First-principles data

Crystal & Symmetry & System & Functional & Remark & Result \\
\hline
GeSiCSn & Pm & - & PBEsol & - & lattice parameter a 6.699 Å; cell length b 3.279 Å; c-axis length 6.762 Å; ρ_calc 5.305 g/cm^3; average nearest-neighbor distance 2.096 Å; lattice parameter β (conventional cell) 102.7 ° \\
Ru₂Co₂NiSi₁₀ & R3m & - & r²SCAN & - & lattice parameter a 3.773 Å; c-axis length 49.25 Å; ρ_calc 5.410 g/cm^3; average nearest-neighbor distance 2.330 Å; shortest Si nearest-neighbour distance 2.247 Å; longest Si–neighbour distance in the first coordination sphere 2.732 Å \\
TaVNb₂O₁₀ & Cm & at 2.5 GPa & r²SCAN & doubtful: the cell's symmetry or starting geometry may have kept it from a lower structure & lattice parameter a 7.570 Å; cell length b 7.470 Å; c-axis length 6.811 Å \\
Ag3Ni2In & P-6m2 & +2% biaxial strain in the (0001) plane & r²SCAN & - & lattice parameter a 2.958 Å; c-axis length 12.77 Å; ρ_calc 9.541 g/cm^3; average nearest-neighbor distance 2.684 Å; shortest In nearest-neighbour distance 2.625 Å; longest In–neighbour distance in the first coordination sphere 2.958 Å \\
AgAl₄ & P6̄m2 & -2% biaxial strain in the (11-20) plane & PBEsol & - & lattice parameter a 2.858 Å; c-axis length 22.24 Å; ρ_calc 4.469 g/cm^3; average nearest-neighbor distance 2.760 Å; shortest Ag nearest-neighbour distance 2.729 Å; longest Ag–neighbour distance in the first coordination sphere 2.945 Å \\
Ni₃Cu₃Sn₂ & Amm2 & -1.5% biaxial strain in the (001) plane & PBE & - & lattice parameter a 4.250 Å; cell length b 5.366 Å; c-axis length 9.507 Å; ρ_calc 9.254 g/cm^3; average nearest-neighbor distance 2.577 Å; shortest Sn nearest-neighbour distance 2.632 Å \\
WMoSe₃Te & P3m1 & -1.6% uniaxial strain along [0001] & PBE+D3(BJ) & - & lattice parameter a 3.335 Å; c-axis length 12.80 Å; ρ_calc 8.675 g/cm^3; average nearest-neighbor distance 2.564 Å; shortest Mo nearest-neighbour distance 2.526 Å; longest Mo–neighbour distance in the first coordination sphere 2.700 Å \\
Cs₂MnFeS₄ & Imm2 & - & PBE & not the ground state & lattice parameter a 7.203 Å; cell length b 12.15 Å; c-axis length 5.447 Å; ρ_calc 3.517 g/cm^3; average nearest-neighbor distance 2.506 Å; shortest Fe nearest-neighbour distance 2.212 Å \\